Calculated properties

compound  symmetry  system  theory  remark  result
Pb1 Se1 Sn1 Te1  R-3m  Bi_Te center (next to 6 Pb), sublattice concentration 1/8  TM  doubtful: it includes the strain energy of another functional's geometry  energy of substitution 1.34 eV
Ca1 Fe1 Ge2 Ir1  I-4m2  Cu_Fe center, sublattice concentration 1/5  GGA-PBEsol  -  density of states within about 0.4 eV of the Fermi energy 0.621 states/eV per atom; M_tot per cell 0.000 Bohr magnetons; maximum local spin moment 0.000 Bohr magnetons
ordered Bi₂Mo₀.₅W₀.₅O₆  Cm  -  SG4  doubtful: it includes the strain energy of another functional's geometry  formation energy referenced to the C2/m phases of Bi₂WO₆ and Bi₂MoO₆ -0.323 meV atom⁻¹
Pd3InSn2  C2/m  Ga substituting for In, 1 in 6  r²SCAN  -  unit-cell edge length a 7.033 Å; b 12.18 Å; lattice constant c 5.585 Å; mean dopant–neighbour distance over the 6 closest atoms 2.583 Å; ΔV/V (per-atom volumes) -1.102 %
Cl6 Cs2 Ti1 Tl1  Fm-3m  -  CAM-B3LYP  doubtful  computed largest spacing between adjacent energy levels near the Fermi level 3.251 eV; computed gap between the highest occupied and lowest unoccupied levels 0.707 eV
MnIrPtGa  I-4m2  neutral Ga vacancy, 32-atom cell, from the pure elements  r²SCAN  -  defect formation enthalpy ΔH_f 2.64 eV
Zn3Ga2Se6  R3  B substituting for Zn, 1 in 9  r²SCAN  -  energy of substitution 3.46 eV
Bi1 Na1 Sr1  -  (10-10) slab, roughly 7 angstroms thick, using the ordered phase's crystallographic axes, outermost strontium atoms replaced by calcium  GGA-PBEsol  -  ionization energy 3.52 eV
Cl6 In2 Rb1 Sc1  R3  Pb_In center (site 2 of 2), sublattice concentration 1/6  GGA-PBEsol  -  M_tot per cell 1 Bohr magnetons; maximum local spin moment 0.339 Bohr magnetons
Fe2 Pt1 Ta1  I-4m2  -  EAM (force field)  -  Hill shear modulus 47.89 GPa; polycrystalline Young's modulus (Hill) 133.9 GPa; elastic stiffness coefficient c11 249.0 GPa; elastic stiffness coefficient c12 228.4 GPa; elastic stiffness coefficient c13 198.8 GPa; elastic stiffness coefficient c33 232.4 GPa
Al1 Ir1 Mn1 Nb1  F-43m  -  PET-OMat-S (machine-learned potential)  -  lowest ω_opt(Γ) (< 0 if imaginary) 192.3 1/cm
Ge1 Hf3 Nb3 Si2  P-62m  -  r²SCAN  -  formation energy from the elements -0.55 eV atom⁻¹
Na3BrI2  Immm  -  HSE  -  computed energy gap 4.57 eV
N4 Zr3(11-20) surface  R-3m  film 5.1 angstroms in thickness  HSE  -  γ_surf 2.35 J/m^2
Al4 Ir1 Ni1 Pt2  Fmm2  -  GGA-PBEsol  -  volume per atom 13.5 A^3/atom
YScPd4Sn2  R-3m  Al substituting for Sn, 1 in 8  SevenNet-l3i5 (machine-learned potential)  -  energy of substitution -0.55 eV
In1 Pt5  -  (010) slab, thickness: approx. 12 Å  HSE  -  E_vac − E_F 5.55 eV
As1 Ir1 Te1(010) surface  P2₁/c  film 12.3 angstroms in thickness  HISS+SOC  -  ionization energy 5.20 eV
Ca2 Ga1 Ge1 Ir2  P4mm  -  r²SCAN  -  unit-cell edge length a 4.245 Å; lattice constant c 6.870 Å; mass density 8.140 g cm⁻³; mean distance to the closest neighbouring atom 2.683 Å; Ge–neighbour distance averaged over the 4 closest atoms 2.494 Å
Cu2 Mg1 Rh1  P4/mmm  neutral Cu_Rh center, 32-site supercell, all Δμ = 0 relative to the elemental phases  GGA-PBEsol  -  defect formation enthalpy ΔH_f 0.20 eV
Cu3Au-type MnNi₃  -  In_Mn center, sublattice concentration 1/8  GGA-PBEsol  -  density of states within about 0.4 eV of the Fermi energy 1.138 states/eV per atom; spin polarisation of the electronic states near the Fermi level 13.59 %; M_tot per cell 32.96 Bohr magnetons; maximum local spin moment 3.154 Bohr magnetons
CdHgZn3Te5  R3m  (11-20) surface, 8.8 Å film  r2SCAN+D4  -  EA 3.67 eV
Ga8 N7 P1  Cm  neutral V_N center (site 4 of 5), 32-site supercell, all Δμ = 0 relative to the elemental phases  GGA-PBEsol  -  defect formation enthalpy ΔH_f 2.75 eV
Ir2 Rh1 Te6  C2/m  Sb_Ir center, sublattice concentration 1/12  HSE  doubtful: it includes the strain energy of another functional's geometry  energy of substitution 2.44 eV